| formula | space group | case | functional | result |
|---|---|---|---|---|
| Ti4WC4 | I4/m | - | LDA | average DOS within approximately ±0.2 eV of the Fermi level 0.443 states/eV per atom |
| Ru3IrNi2 | P3m1 | - | WC | average DOS within approximately ±0.2 eV of the Fermi level 1.278 states/eV per atom |
| Mg4ScAg | P4/mmm | - | r2SCAN+rVV10 | average DOS within approximately ±0.2 eV of the Fermi level 0.605 states/eV per atom |
| VCu3 | Fm-3m | - | BLYP | average DOS within approximately ±0.2 eV of the Fermi level 0.638 states/eV per atom; mean Fermi speed 2.533 10⁵ m/s |
| La2PtPdP2 | P-6m2 | - | WC | average DOS within approximately ±0.2 eV of the Fermi level 0.354 states/eV per atom |
| C40 VSi2 | P6222 | - | PBEsol | average DOS within approximately ±0.2 eV of the Fermi level 0.585 states/eV per atom |
| InGa3N3As | Cm | under biaxial strain of +3% in the (010) plane | PBEsol | average DOS within approximately ±0.2 eV of the Fermi level 0.099 states/eV per atom; energy relative to the unstrained structure 18.94 meV per atom; mean in-plane stress σ∥ (positive = tensile) 6.403 GPa |
| Hf2TaNbN4 | P3m1 | - | r2SCAN+rVV10 | average DOS within approximately ±0.2 eV of the Fermi level 0.222 states/eV per atom |
| RuZn2Ge | P63/mmc | - | HSE06 | average DOS within approximately ±0.2 eV of the Fermi level 0.338 states/eV per atom |
| Mg2Pt | I4/mcm | on the lattice of Mg2Ni | r²SCAN | average DOS within approximately ±0.2 eV of the Fermi level 0.225 states/eV per atom; polarization-averaged intraband plasma energy 4.203 eV; in-plane Drude plasma frequency 4.480 eV; free-carrier plasma energy in the c direction 3.585 eV; direction-averaged ρλ 21.09 10⁻¹⁶ Ω m²; ρ0λ within the basal plane 18.74 10⁻¹⁶ Ω m² |
| GeSe | I4/mmm | at 2 GPa | r2SCAN+rVV10 | average DOS within approximately ±0.2 eV of the Fermi level 0.148 states/eV per atom; mean Fermi speed 6.362 10⁵ m/s |
| TiNbRu3Ga | Amm2 | +3% [001] uniaxial strain, lateral dimensions fixed | rev-vdW-DF2 | average DOS within approximately ±0.2 eV of the Fermi level 0.208 states/eV per atom |